Q: What does HSE give for NaInS2 [R-3m]?
A: The theoretical VBM–CBM gap is 2.81 eV.
Measurements on it find a band gap of 2.3 eV.

Q: What does r²SCAN give for a (0001)-oriented surface of ZrCu8Cd3 [R3m]?
A: The surface energy is 1.26 J/m^2.

Task: estimate the r²SCAN result for Mn2Co [I4/mmm].
Answer: heat of formation -0.23 eV per atom

Q: What does r²SCAN give for a (310)-oriented surface of Sr5Bi2O2 [Ima2]?
A: The surface energy is 0.65 J/m^2.

Q: What does r2SCAN+rVV10 give for tribarium diphosphide (Ba3P2) [I-42d]?
A: The heat of formation is -1.26 eV per atom.
As measured, Ba3P2 (phase not stated) has a formation enthalpy of -118 kcal/mol (298 K).

Task: estimate the r²SCAN result for a (100)-oriented surface of Sc5Sn4 [Pnma].
Answer: workfunction 3.70 eV

Task: estimate the RPA, on RPBE's structures result for the (0001) surface of Ti4NH [P-3m1] (sites: 2).
Answer: RPA adsorption energy of CO -2.49 eV

Task: estimate the r2SCAN+rVV10 result for BaGa [R-3m].
Answer: net magnetic moment μ 0.00 μ_B/atom

Q: What does r²SCAN give for Pd7TlGe2 [C2/m]?
A: The heat of formation is -0.37 eV per atom.

Q: What does r2SCAN+D4 give for Ge2TeSe [Pmc21]?
A: The cell volume per atom is 26.4 A^3/atom.

Q: What does r²SCAN give for a (120)-oriented surface of Hf5Te4 [I4/m]?
A: The surface energy is 0.69 J/m^2.

Q: What does r2SCAN+rVV10 give for the point defect V_Se (q = 0) in In3AsSe3 [Cm]?
A: The change in net spin moment caused by a single vacancy is 0.00 Bohr magnetons.